{"compound": "BaCaLaAsO6", "space_group": "F-43m", "method": "HSE06@PBE", "calculated band gap Eg [eV]": 5.2}